formula; system; method; remark; result
SiHF_ads on rhodium (111); -; optB88-vdW//rev-vdW-DF2; the same calculation in rev-vdW-DF2 missed its lab check; formation energy w.r.t. HF(g) + SiH4(g) + H2(g) -2.72 eV
Al(CH3CH(CH3)O)Cl adsorbed on Al-terminated γ-TiAl(110); -; RPBE//rev-vdW-DF2; the same calculation in rev-vdW-DF2 missed its lab check; formation energy w.r.t. Al(s) + CH4(g) + H2O(g) + HCl(g) + H2(g) -0.22 eV
CCHCH2CCCHC_ads on iridium (111); -; r2SCAN+rVV10//rev-vdW-DF2; the same calculation in rev-vdW-DF2 missed its lab check; formation energy relative to CH4(g) and H2(g) 7.52 eV
CHCHC(O)CHCCHC_ads on ruthenium (0001); -; RPBE//rev-vdW-DF2; the same calculation in rev-vdW-DF2 missed its lab check; formation energy w.r.t. CH4(g) + H2O(g) + H2(g) 9.26 eV
CH3NC adsorbed on Si-terminated MnP-type RhSi(011) (axes b < a < c); -; rev-vdW-DF2; this method missed its lab check; formation energy w.r.t. CH4(g) + NH3(g) + H2(g) 2.79 eV
surface-bound CN on silicon-terminated CoSi2(111); -; r2SCAN+rVV10//rev-vdW-DF2; the same calculation in rev-vdW-DF2 missed its lab check; formation energy w.r.t. CH4(g) + NH3(g) + H2(g) 2.69 eV
c-[CH2CH2CH2CH2CH] adsorbed on Mo3Si(110) with Si termination; -; RPBE//rev-vdW-DF2; the same calculation in rev-vdW-DF2 missed its lab check; formation energy relative to CH4(g) and H2(g) 4.81 eV
CH2CHCHC adsorbed on the Si-terminated (112) surface of tetragonal WSi2; -; RPBE//rev-vdW-DF2; "the same calculation in rev-vdW-DF2 missed its lab check; the surface itself rearranges"; formation energy relative to CH4(g) and H2(g) 4.58 eV
amorphous gallium zinc oxide (Ga:Zn = 1:1 in atomic ratio) with interstitial fluorine; site of a twofold-coordinated fluoride anion at charge -1, F–Ga and F–Zn distances of 1.88 and 2.15 Å respectively, Fermi energy at the conduction band edge, with respect to ½F2; DD-PBE0; "a learned potential made the glass; not checked against measurements; one site in one model"; energy required to form the defect in charge state -1 -4.45 eV
CH2NH2* on Si-terminated PtSi(011) (setting with b < a < c); -; RPBE//rev-vdW-DF2; the same calculation in rev-vdW-DF2 missed its lab check; formation energy w.r.t. CH4(g) + NH3(g) + H2(g) 0.84 eV
O vacancy near the interface of HfO2 on SiO2 on Si(110); 1.6 Å into the amorphous SiO2 from interface 2, the first interface of SiO2 with HfO2, at a site bonded to 2 Si, Fermi level at the VBM of Si, against O2 molecules; DFT (r2SCAN); "one site in one model; not checked against measurements"; formation energy of the 0 charge state 5.04 eV
interstitial O in amorphous In-Ga oxide (In:Ga = 2:1); at a site where it rests at charge 0 as a peroxide ion, with O bonded to Ga at 1.86 Å, In at 2.17 Å, and O bonded to In at 2.22 Å, In at 2.52 Å, Fermi level at the conduction band minimum, against ½O2; DFT (r2SCAN); "a learned potential made the glass; not checked against measurements, and a related check on crystals missed; one site in one model; includes a lasting rearrangement of the glass"; energy required to form the defect in charge state -2 -0.78 eV